First-principles data

Mg2Mn2SeTe3 (P-4m2, #115) was studied in optB88-vdW+SOC (remark: not the ground state), where its max. atomic spin moment ms equals 4.306 Bohr magnetons and its maximum absolute m_orb over all atomic sites equals 0.022 Bohr magnetons.
Mg6IrAg2 (P-3m1, #164) was studied in DFT (PBEsol), where its electronic DOS in a window of about ±0.2 eV centered on the Fermi energy equals 0.373 states/eV per atom.
Within HSE12, Cs2LaLuS4 (P-3m1) is found to have a calculated Eg^dir of 3.853 eV.
Within PET-OMat-S (machine-learned potential), Ba2CoGa (R3m) (+1% uniaxial strain along [11-20], other dimensions held) is found to have a strain energy Es of 0.359 meV per atom and a stress along the uniaxial loading direction (positive for tension) of 0.312 GPa.
Within LAK, AuRhCu2 (P4/mmm) is found to have an electronic DOS in a window of about ±0.2 eV centered on the Fermi energy of 0.772 states/eV per atom and a mean carrier speed at the Fermi energy of 3.335 10⁵ m/s.
Within PET-OMat-S (machine-learned potential), Hf2ZrRuN4 (P4mm, #99) is found to have a bulk elastic modulus of 242 GPa.
ZnTe was studied in RPA@r²SCAN, where its formation energy equals -0.62 eV/atom. As measured, it has a formation enthalpy of -28.1 kcal/mol, or -0.609 eV/atom (298 K).
Cs3RbLi2P2 (Pm, #6) (+1.5% [100] uniaxial strain) was studied in hybrid DFT (HSE06), where its calculated Eg^dir equals 1.589 eV.